Calculated properties

[WC] PtCuAl₄ (space group P4/mmm), at a pressure of 2.5 GPa: N(E) within ~0.2 eV of E_F = 0.354 states/eV per atom
[DFT (PBEsol)] TaAl (space group Pm3̄m): N(E) within ~0.2 eV of E_F = 0.933 states/eV per atom, Fermi velocity averaged over the Fermi surface = 4.526 10⁵ m/s, energy per atom referenced to the CuPt-type structure = 153.4 meV per atom